Simulation summary

crystal & space group & functional & refractive index at 589 nm (along a) & refractive index at 589 nm (along b) & refractive index at 589 nm (along c) \\
\hline
CsTl$_{2}$HCl$_{4}$ & No. 42 & r2SCAN+rVV10 shifted to the HSE06 gap & 2.14 & 1.89 & 1.98 \\